formula; symmetry; case; method; remark; result
SrHfSiO5 (100) surface; C2/c; -; r2SCAN+rVV10; -; surface energy γ 0.9 J m⁻²
CaCd11Zn11BeO24; P1; -; B3LYP; -; V/N 14 Å^3/atom
Hf3ZnC2; P6_3/mmc; -; r2SCAN meta-GGA; -; ΔE_f -0.8 eV per atom
PbHfN2; P-3m1; -; vdW-DF3-opt2; -; "E_exfol 20.0 meV/Å²; isolated-layer ionization energy IE (work function if metallic) 4.25 eV; net sheet magnetisation of a free-standing layer 0 μB per nm²; calculated monolayer E_g,dir − E_g 0.25 eV; calculated band gap increase from bulk to freestanding monolayer 0.72 eV"
BiAlS3; Pm; -; r2SCAN+rVV10; -; V/N 25 Å^3/atom
Lu2ZnSe4; R-3m; -; r2SCAN meta-GGA; -; ΔE_f -1.7 eV per atom
ordered HfGe0.5Si1.5; Pmmn; compare: mixture; DFT-LDA; -; "V_LDA 15.89 Å^3/atom; E_f (LDA) -0.641 eV per atom"
Rh9As8; Fm-3m; -; r2SCAN+rVV10; -; "density 8.14 g/cm3; cohesion energy 4.83 eV per atom; density of states at the Fermi level 0.748 per eV per atom"
rhombohedral YOF; R-3m; -; r2SCAN meta-GGA; -; ion-clamped dielectric constant (r²SCAN) 3.24
Ba3Zn3(TeO6)(PO4)2; P321; -; r2SCAN+rVV10; -; "shear modulus 37 GPa; elastic modulus 99 GPa"
PbCu16Zn8Si7Te32 (111) surface; P-42m; -; r2SCAN meta-GGA; -; surface energy γ 0.4 J m⁻²
Y6NiCuGe4; P2/c; -; r2SCAN meta-GGA; -; V/N 22 Å^3/atom
NaSn2I5; Cmcm; -; HSE06 hybrid DFT; -; calculated bandgap 1.8 eV
Zr3Te4; P6_3/m; -; r2SCAN+rVV10; -; ΔE_f -1.1 eV per atom
Fe4GaAl5; Pmmm; -; r2SCAN meta-GGA; -; "max. atomic moment 2.27 μ_B; volume magnetization μ_0M 0.00 T; absolute spin polarisation at the Fermi level 0.00 %; min(E_non-FM) − E_FM -86 meV per magnetic atom"
Pt3Al; P4/mbm; (101) surface; r2SCAN meta-GGA; -; surface energy γ 1.8 J m⁻²
Rb2Nb40Sb11Te4I2; Imm2; -; GGA-PBEsol; -; net magnetization 0.0 μB per atom
Y2FeSbO7 (010) surface; Imma; -; r2SCAN+U; -; IP 5.5 eV
ordered Hf2.5Ti0.5C2; C2/m; -; r2SCAN meta-GGA; -; ΔE_f -0.8 eV per atom
PdTi7Ge16O48; P2; -; HSE06 hybrid DFT; -; V/N 13 Å^3/atom
AgAsS; Pnma; -; PET-MAD corrected by r2SCAN, by classical dynamics; an upper limit; "logarithm of the silver tracer diffusion coefficient D* (or its upper limit) in the pristine crystal at 600 K -8.47 log₁₀ of cm²/s; log σ_ion (or upper bound) for Ag in the ideal lattice from DFT-corrected MLIP MD at T = 600 K -3.83 S/cm"
Hf3Ta2C5; Immm; -; r2SCAN meta-GGA; -; ΔE_f -1.0 eV per atom
KHf2SbS6; P-31m; (0001) surface; r2SCAN meta-GGA; may be polar; surface energy γ 0.4 J m⁻²
Hf2Sn2N; P-3m1; -; r2SCAN meta-GGA; -; net magnetization 0.0 μB per atom